Computed values

Calculations on the Y-Ir-Zn compound Y3Ir2Zn9 (Immm, No. 71) with r²SCAN yield a spectral width of the indefinite-permittivity range of 0.00 eV and a ⟨ε_2^inter⟩ (800–2500 nm) of 46.

With r2SCAN+rVV10, we obtain for C12H8CuN4S2 (C2/c) a ΔE_f of 0.06 eV/atom.